Rh₂Ni₃ (Immm, no. 71) | PBEsol (remark: doubtful: two programs disagree under PBEsol) | net magnetization: 0.3 μ_B/atom
BaHBr₂ (P2/m, no. 10) | r²SCAN | average Br nearest-neighbor distance: 3.107 Å